Q: What does r²SCAN+rVV10 give for rutile-structured TiO₂ with 1 gallium substituted for titanium and 1 interstitially incorporated hydrogen per 8 formula units (lowest arrangement found, stress-free, space group P1) (remark: not checked against measurements)?
A: The effective number of neighbours coordinating titanium is 5.7, the greatest distance of any Ti atom from its ideal site is 0.22 Å, the greatest distance of any O atom from its ideal site is 0.23 Å, the mean H–X distance (X = bonded atom) is 0.980 Å, the minimum H bond distance d_min is 0.980 Å and the effective number of neighbours coordinating hydrogen is 1.

Task: estimate the r²SCAN+rVV10 result for tetragonal (P42/nmc) ZrO2 with Ti on 6.25% of the cation sites (clamped to the polar phase's (111) plane at +3% biaxial strain, in its own lowest orientation, one quasi-random Zr30Ti2O64 cell) (remark: the tetragonal cell is distorted, and is tetragonal only on average).
Answer: effective number of nearest neighbors of Ti 5.0, average length of bonds to Ti 1.936 Å, effective number of nearest neighbors of Zr 6.2, average length of bonds to Zr 2.137 Å, effective number of nearest neighbors of O 3.1 and average length of bonds to O 2.121 Å